Calculated properties

| Crystal | Case | Method | Bader charge of the Mn atom in charge state 0 [e] | Bader charge of the Mn atom in charge state -1 [e] | Bader charge of the Mn atom in charge state -2 [e] |
|---|---|---|---|---|---|
| zincblende Ge<sub>0.5</sub>Si<sub>0.5</sub> | Si-site Mn | DFT-r2SCAN | 0.62 | 0.64 | 0.66 |